When barium lead titanium oxide (BaPbTi2O6) (P4/mmm) (-1.5% (001) biaxial strain) is calculated with DFT-PBEsol, the computed smallest direct gap is 1.983 eV.
We ran DFT-PBEsol on intermetallic NiAg (R-3m) and found that its density of states within about 0.2 eV of the Fermi level is 0.988 states/eV per atom, its mean Fermi velocity is 3.187 10⁵ m/s, its spin polarisation near the Fermi level is -41.46 % and its largest spin moment on one atom is 0.234 μB.
We ran rVV10 on titanium sulfide (TiS2) (P63/mmc) (ε_[0001] = -1%, uniaxial) (remark: without LO-TO splitting) and found that its highest zone-center phonon is 371 cm⁻¹.
Experiment gives unstrained CoFe (Pm-3m) an ordered moment of 2.9 μB (for Fe). When intermetallic CoFe (Cmmm) (ε_[001] = +0.75%, uniaxial) is calculated with rSCAN, the density of states within about 0.2 eV of the Fermi level is 0.516 states/eV per atom, the mean Fermi velocity is 5.545 10⁵ m/s, the spin polarisation near the Fermi level is -48.57 % and the largest spin moment on one atom is 2.778 μB.